First-principles data

At the LAK on r2SCAN geometries level, an O atom (neighbours Ga at 1.82 Å (which has 3 O), Zn at 1.89 Å (4 O), Zn at 1.97 Å (4 O); 3.32 Å from the defect) at an O vacancy (charge +1; the missing O was bonded to 2 In and 1 Ga; nearest metals In at 2.0 Å, Ga at 2.0 Å, In at 2.7 Å, Ga at 2.9 Å and Zn at 3.3 Å) in low-density amorphous InGaZnO4 (5.53 g/cm³) (remark: a learned potential made the glass; this form is never the stable one in HSE06) shows a net s spin on the atom (in its PAW sphere) of 0.005 electrons and a net p spin on the atom (in its PAW sphere) of 0.067 electrons.